Simulation summary

1. pair of neutral B and Fe atoms in vacuum, lowest-energy state found, with respect to the isolated atoms: scalar-relativistic r2SCAN (remark: not checked against measurements) pair potential V(r) at r = 0.8 Å 48.16 eV, pair potential V(r) at r = 0.9 Å 26.34 eV, pair potential V(r) at r = 1 Å 13.97 eV, pair potential V(r) at r = 1.1 Å 6.850 eV, pair potential V(r) at r = 1.2 Å 2.645 eV, pair potential V(r) at r = 1.3 Å 0.169 eV
2. He–He pair (neutral atoms, isolated), lowest-energy state found, with respect to the isolated atoms: scalar-relativistic r2SCAN (remark: this method missed its lab check on noble gases' repulsion below 80 eV) pair potential V(r) at r = 0.6 Å 18.59 eV, pair potential V(r) at r = 0.7 Å 12.80 eV, pair potential V(r) at r = 0.8 Å 8.766 eV, pair potential V(r) at r = 0.9 Å 5.963 eV, pair potential V(r) at r = 1 Å 4.033 eV, pair potential V(r) at r = 1.1 Å 2.714 eV
3. an isolated pair of neutral C and V atoms, lowest electronic state found, relative to the separate atoms: scalar-relativistic MP2 (remark: not checked against measurements; far from CCSD(T), as second order isn't enough) pair potential V(r) at r = 1.4 Å -4.258 eV
4. pair of neutral P and Y atoms in vacuum, lowest-energy state found, with respect to the isolated atoms: scalar-relativistic MP2 (remark: not checked against measurements) pair potential V(r) at r = 1.2 Å 49.71 eV, pair potential V(r) at r = 1.3 Å 31.89 eV, pair potential V(r) at r = 1.5 Å 13.03 eV, pair potential V(r) at r = 1.6 Å 7.833 eV, pair potential V(r) at r = 1.8 Å 1.603 eV, pair potential V(r) at r = 2 Å -1.913 eV
5. pair of neutral Mg and Bi atoms in vacuum, lowest-energy state found, with respect to the isolated atoms: scalar-relativistic MP2 (remark: not checked against measurements) pair potential V(r) at r = 0.3 Å 6065.9 eV, pair potential V(r) at r = 0.35 Å 4107.1 eV, pair potential V(r) at r = 0.4 Å 2881.7 eV, pair potential V(r) at r = 0.45 Å 2066.5 eV, pair potential V(r) at r = 0.5 Å 1508.7 eV, pair potential V(r) at r = 0.6 Å 851.8 eV
6. pair of neutral S and Pt atoms in vacuum, lowest-energy state found, with respect to the isolated atoms: scalar-relativistic PBE0 (remark: not checked against measurements) pair potential V(r) at r = 0.7 Å 568.8 eV, pair potential V(r) at r = 0.8 Å 345.5 eV, pair potential V(r) at r = 0.9 Å 209.6 eV
7. pair of neutral Sr and Cs atoms in vacuum, lowest-energy state found, with respect to the isolated atoms: scalar-relativistic CCSD(T) (remark: not checked against measurements) pair potential V(r) at r = 1 Å 279.8 eV, pair potential V(r) at r = 1.1 Å 196.4 eV, pair potential V(r) at r = 1.2 Å 140.3 eV, pair potential V(r) at r = 1.3 Å 101.0 eV, pair potential V(r) at r = 1.4 Å 73.45 eV, pair potential V(r) at r = 1.5 Å 53.70 eV
8. pair of neutral Na and Pd atoms in vacuum, lowest-energy state found, with respect to the isolated atoms: scalar-relativistic PBE0 (remark: not checked against measurements) pair potential V(r) at r = 0.2 Å 9326.2 eV, pair potential V(r) at r = 0.25 Å 5727.4 eV, pair potential V(r) at r = 0.3 Å 3743.0 eV, pair potential V(r) at r = 0.35 Å 2587.5 eV, pair potential V(r) at r = 0.4 Å 1862.3 eV, pair potential V(r) at r = 0.45 Å 1352.3 eV
9. an isolated pair of neutral C and Se atoms, lowest electronic state found, relative to the separate atoms: scalar-relativistic r2SCAN (remark: not checked against measurements) pair potential V(r) at r = 0.125 Å 9687.9 eV, pair potential V(r) at r = 0.15 Å 6979.3 eV, pair potential V(r) at r = 0.2 Å 3981.7 eV, pair potential V(r) at r = 0.25 Å 2519.1 eV, pair potential V(r) at r = 0.3 Å 1719.6 eV, pair potential V(r) at r = 0.35 Å 1202.4 eV
10. pair of neutral Mn and Ni atoms in vacuum, lowest-energy state found, with respect to the isolated atoms: scalar-relativistic PBE0 (remark: not checked against measurements) pair potential V(r) at r = 2 Å -0.686 eV
11. an isolated pair of neutral He and Re atoms, lowest electronic state found, relative to the separate atoms: scalar-relativistic r2SCAN (remark: not checked against measurements; lacks spin-orbit coupling, which matters here) pair potential V(r) at r = 3.25 Å 0.054 eV
12. pair of neutral H and Mo atoms in vacuum, lowest-energy state found, with respect to the isolated atoms: scalar-relativistic LDA (remark: not checked against measurements) pair potential V(r) at r = 0.6 Å 62.73 eV, pair potential V(r) at r = 0.7 Å 36.26 eV, pair potential V(r) at r = 0.8 Å 21.12 eV, pair potential V(r) at r = 0.9 Å 12.03 eV, pair potential V(r) at r = 1 Å 6.346 eV, pair potential V(r) at r = 1.1 Å 2.704 eV